HSE06 on r²SCAN geometries gives oxygen replacing phosphorus at the indium core of the Lomer edge dislocation in cubic InP (F-43m) (Burgers vector 1/2⟨110⟩, line along ⟨110⟩, glide plane (001), core structure: 5/7 ring, one defect per 16.7 Å of line) (remark: not checked against measurements; the crystal between the cell's cores is strongly sheared) a most stable charge state at the dislocation core with the Fermi level at mid-gap of 1 e, a thermodynamically stable defect charge state in bulk, midgap Fermi level of 1 e and a (+1/0) transition level above the bulk valence band maximum for the defect in bulk material of 1.14 eV.